At the PBE level, ordered Ti0.5Zr0.5N in P4/mmm, no. 123 (under 2 GPa) shows a volume change of -0.768 %.
At the PET-OMat-S (machine-learned potential) level, CuVSSe in Pmm2 (+0.5% biaxial strain in the (001) plane) shows an E_strained − E_unstrained of 0.175 meV per atom and a mean biaxial stress (tension positive) of 0.278 GPa.